Simulation summary

With DFT (PBEsol), we obtain for ZrCrN (P4/nmm) a lowest zone-centre optic mode frequency (negative when imaginary) of 128.5 cm^-1.

With HSE06 hybrid DFT, we obtain for 4H-metallic silver (P6_3/mmc) (uniaxial [11-20] strain of +2.4%) a lowest zone-centre optic mode frequency (negative when imaginary) of 42.23 cm^-1.

Calculations on SrMgAg2Si2 (P-3m1) with r2SCAN meta-GGA yield a lowest zone-centre optic mode frequency (negative when imaginary) of 70.60 cm^-1.

Calculations on Rh2PtNiAl4 (R-3m) (sheared by +1.5% between the [1-100] and [0001] axes) with r2SCAN meta-GGA yield a lowest zone-centre optic mode frequency (negative when imaginary) of 101.3 cm^-1.

Calculations on Mg2BeHgZn2Te6 (C2) with r2SCAN meta-GGA yield a lowest zone-centre optic mode frequency (negative when imaginary) of 35.09 cm^-1, an ε∞ (isotropic average) of 7.237 and a direction-averaged n(0) of 2.690.

With PET-OMat-S+D3(BJ) (machine-learned potential), we obtain for Mo2WSe6 (Cm) (external pressure of 1 GPa) a lowest zone-centre optic mode frequency (negative when imaginary) of 119.2 cm^-1.

With rVV10, we obtain for Zr3S3SeTe2 (Cm) (under biaxial strain of -3% in the (001) plane) a lowest zone-centre optic mode frequency (negative when imaginary) of 34.61 cm^-1.

With MACE-MPA-0 (machine-learned potential), we obtain for VNbC2 (P-6m2) a lowest zone-centre optic mode frequency (negative when imaginary) of 146.0 cm^-1.